Simulation summary

Crystal, Symmetry, System, Method, Remark, Result, measured
sodium lithium telluride (NaLiTe), "P4/nmm, tetragonal", -, r2SCAN+rVV10, -, magnetization M 0.00 μ_B/atom, -
HgZr(AsO4)2, C2/m, -, DFT (r2SCAN), -, rigidity modulus 28 GPa; modulus of elasticity in tension 68 GPa, -
NaAsS2, C2/c, -, DFT (r2SCAN), -, clamped-ion dielectric permittivity ε(∞) 6.73, -
η-MgZn2, P63/mmc, -, DFT (r2SCAN), -, density ρ 5.36 g/cm3; cohesive energy Ec 1.72 eV atom⁻¹; density of states at the Fermi energy 0.21 per eV per atom, "MgZn2 (η', distorted Ni2In (B8_2) type, P21/m): density 4.34 g/cm³ (density from lattice constants, precipitate in Al-Zn-Mg alloy, electron diffraction)"
BeHI, "P21/c, monoclinic", -, r2SCAN+rVV10, -, density ρ 3.65 g/cm3; decomposition energy ΔEd (compound minus competing phases) 12 meV/atom; cohesive energy Ec 2.93 eV atom⁻¹, -
AgOCN, "P21/m, monoclinic", -, "r2SCAN, of the electrons alone", -, birefringence 0.345; optical index n 1.862, -
CaAg2S2, P-3m1, -, DD-RSH-CAM with spin-orbit coupling, -, computed energy by which the lowest direct gap exceeds the band gap with the DD-RSH-CAM functional 0.00 eV, -
Cd2GaTe2Br3, "P3m1, trigonal", -, DFT (r2SCAN), -, magnetization M 0.00 μ_B/atom, -
RhCd2 intermetallic, "P4/mmm, tetragonal", -, DFT-PBEsol, -, room-temperature resistivity 5.5 uOhm cm, -
potassium sodium phosphide (K3Na3P2), "P21/m, monoclinic", temperature: 300, "Boltzmann equation in PET-MAD, on a structure that the potential relaxed and DFT didn't", -, "direction-averaged lattice thermal conductivity at room temperature from the phonon BTE with a machine-learning interatomic potential 0.76 W/m-K; lattice thermal conductivity along the most conductive direction at room temperature from the Boltzmann transport equation with a machine-learned potential 0.85 W/m-K; phonon thermal conductivity κph in the direction where it is lowest, from the Boltzmann equation with an ML potential at room temperature 0.67 W/m-K; ratio of κL along the most conductive direction to that along the least conductive at room temperature (Boltzmann transport, ML interatomic potential) 1.27; average lattice thermal conductivity without isotope scattering at room temperature from the Boltzmann transport equation with a machine-learned interatomic potential 0.76 W/m-K; mean relative phonon linewidth at room temperature (BTE, machine-learning potential) 6.9 %", -
KIO3, "Pc, monoclinic", -, DFT (r2SCAN), without LO-TO splitting, ω_max(Γ) 802 1/cm, -
Ac4Sn3 intermetallic, "I-43d, cubic", -, r2SCAN+rVV10, -, formation enthalpy -0.88 eV atom⁻¹, -
Zn4N2Te, "I-4, tetragonal", -, DFT (r2SCAN), -, formation enthalpy -0.12 eV atom⁻¹, -
lithium cadmium phosphide (Li4CdP2), "P-4m2, tetragonal", -, r2SCAN+rVV10, -, cell volume per atom 15.4 Å^3/atom, -
BaAg2SiSe4, "I222, orthorhombic", -, r2SCAN+rVV10, -, magnetization M 0.00 μ_B/atom, -
CaCu3Zn2 intermetallic, "P6/mmm, hexagonal", -, "r2SCAN, harmonic", -, "r2SCAN-calculated lowest optical vibrational frequency at Γ (minus sign for imaginary modes) 69 1/cm; r2SCAN frequency of the highest-lying Γ phonon before the LO-TO correction 249 1/cm; r2SCAN minimum phonon frequency ω_min over cell-doubling modes (< 0 if imaginary) 58 1/cm; r²SCAN minimum phonon frequency (negative if imaginary, otherwise set to 0) 0 1/cm; highest phonon frequency calculated with r2SCAN 264 1/cm; first moment of the normalized r2SCAN phonon density of states 150 1/cm", -
In2PoSe2, "R3m, rhombohedral", -, r2SCAN+rVV10, -, magnetization M 0.00 μ_B/atom, -
lead lutetium oxide (PbLu2O2), "I4/mmm, tetragonal", -, r2SCAN+rVV10, -, width of the transparency window above the lowest plasmon 0.34 eV; hyperbolic window width ΔE 2.08 eV; chroma 51; L* 78; a* 6; b* value 51, -
LiCaCd intermetallic, "Imma, orthorhombic", -, DFT (r2SCAN), -, magnetization M 0.00 μ_B/atom, -
PdIn2Te3, P-3m1, -, DFT (r2SCAN), -, r2SCAN logarithmically averaged phonon energy ħω_log 9.3 meV; London magnetic penetration depth of the defect-free crystal from r2SCAN 57 nm; coherence length ξ of the defect-free superconductor calculated with the r2SCAN functional 126 nm; superconducting gap variation over the Fermi surface (r2SCAN) 56 %; r2SCAN product λ⟨ω²⟩ of EPC constant and mean square phonon frequency 86 meV², -
silver niobium oxide (AgNbO3), "Pm-3m, cubic", -, DFT (r2SCAN), -, "electron density-of-states effective mass 1.80 m₀; lightest principal electron mass 0.44 m₀; heaviest principal electron mass 0.44 m₀; splitting between the lowest and next conduction bands at the conduction band minimum 2.59 eV; m*_DOS,h 4.00 m₀; hole effective mass in the lightest direction 1.85 m₀", -
calcium holmium nickel boride (CaHo3Ni4B16), "I4mm, tetragonal", -, DFT-PBEsol, -, formation enthalpy -0.57 eV atom⁻¹, -
HgGa4As4Se, "R3m, rhombohedral", -, r2SCAN+rVV10, -, mh* along the heaviest direction 1.37 m₀; VB1–VB2 splitting at the VBM 0.00 eV; minimum CB to CB+1 separation ΔE_min around the CBM 0.53 eV; minimum splitting between the top two valence bands near the VBM 0.00 eV; heavier-carrier mean m* 0.44 m₀; electron–hole directional contrast 3.6, -
cesium tin oxide (Cs2Sn2O3), "I4/mmm, tetragonal", -, r2SCAN+rVV10, -, density ρ 5.13 g/cm3; decomposition energy ΔEd (compound minus competing phases) 20 meV/atom; cohesive energy Ec 4.04 eV atom⁻¹, "Cs2Sn2O3 (orthorhombic, Pnma): density 4.84 g/cm³"
ZrAuAl intermetallic, "F-43m, cubic", -, "PBEsol, Reuss's bound at 300 K", -, PBEsol-calculated K_Reuss at room temperature 125 GPa, -
osmium beryllium germanide (OsBeGe), "Fdd2, orthorhombic", element: Ge, "PBEsol, harmonic", -, "lowest zone-centre optic phonon wavenumber calculated with PBEsol (negative when imaginary) 139 1/cm; ω_max(Γ) (PBEsol, no NAC) 519 1/cm; lowest cell-doubling zone-boundary phonon frequency from PBEsol (imaginary frequencies given as negative) 82 1/cm; most negative imaginary-mode wavenumber calculated with the PBEsol functional (0 if none) 0 1/cm; maximum phonon frequency (PBEsol) 534 1/cm; ⟨ωph⟩ from PBEsol 268 1/cm", -
gold lead antimonide (Au4PbSb3), "Imm2, orthorhombic", -, DFT (r2SCAN), -, density ρ 11.69 g/cm3; decomposition energy ΔEd (compound minus competing phases) 27 meV/atom; cohesive energy Ec 3.05 eV atom⁻¹; density of states at the Fermi energy 0.31 per eV per atom, -
cesium scandium telluride (CsScTe3), "P21/c, monoclinic", temperature: 300, "Boltzmann equation in PET-MAD, on a structure that the potential relaxed and DFT didn't", -, "fractional contribution of the wave-like channel to κph at room temperature from the BTE using a machine-learning potential (MLP) 16 %; four-phonon scattering fraction for heat-carrying phonons at room temperature (BTE, MLIP) 12 %; mean free path above which phonons carry half of the heat at room temperature (Boltzmann transport, machine-learned potential) 9.5 nm", -
PtSnS, Pca21, -, DFT (r2SCAN), -, magnetization M 0.00 μ_B/atom, -
gold tantalum telluride (Au3TaTe4), "P-43m, cubic", "temperature: 300, mass of: Au, mass: 107.9", "Boltzmann equation in r2SCAN, with Au's mass set to 107.9", -, "relative coherence contribution to the lattice thermal conductivity at room temperature (BTE, r2SCAN, one element's mass changed) 3 %; four-phonon contribution to the total scattering rate of heat-carrying phonons at room temperature with one element's mass modified (BTE, r2SCAN) 17 %; mean free path above which phonons carry half of the heat at room temperature (Boltzmann transport equation, r²SCAN, altered mass for one element) 72.1 nm", -
ZnCN2, "I-42d, tetragonal", -, r2SCAN+rVV10, -, density ρ 3.42 g/cm3; decomposition energy ΔEd (compound minus competing phases) -121 meV/atom; cohesive energy Ec 4.91 eV atom⁻¹, -
rubidium sodium tantalum oxide (RbNaTa2O6), "R3m, rhombohedral", -, DD-r2SCANH with spin-orbit coupling, -, excess of the smallest direct bandgap over the fundamental bandgap at the DD-r2SCANH level 0.00 eV, -